DFT results

## Zn$_{2}$In$_{2}$PNO$_{2}$ in Pm, #6
DFT (LDA) results
remark: doubtful: it includes the strain energy of another functional's geometry
excess enthalpy over a mechanical mixture of Pmc21 ZnInNO and Pmc21 ZnInPO: 66.24 meV/atom